Computed values

DFT-LDA gives copper-site vanadium in chalcopyrite CuAlS$_2$ in I$\bar{4}$2d, no. 122 (1 in 10) a cell spin magnetic moment of 4 μ_B and a largest single-site spin moment (m$_{max}$) of 3.490 μ_B.
EAM (force field) gives the (11$\bar{2}$0) surface of rhombohedral PtPdNi$_2$ in R3m, no. 160 (8.0 Å film) an E$_{surf}$ of 2.15 J m-2.
MACE-MPA-0 (machine-learned potential) gives monoclinic Ba$_2$Bi$_5$As in Cm, no. 8 a Hill shear modulus of 12.17 GPa, a Hill-averaged Young's modulus of 32.06 GPa, a highest zone-center phonon frequency of the computed cell of 145.8 cm⁻¹, an energy of mixing ΔE$_{mix}$ (reference states: BaAs$_3$ and BaBi$_3$, both in space group C2/m) of 40.08 meV atom⁻¹, a Voigt-Reuss-Hill Poisson ratio ν$_{VRH}$ of 0.317 and an isotropic aggregate V$_P$ of 2.410 km s⁻¹.
r2SCAN meta-GGA gives neutral antisite calcium on the arsenic sublattice in hexagonal CaYNi$_2$As$_2$ in P6$_3$/mmc, no. 194 (36-atom cell, from the pure elements) a formation energy of 4.78 eV.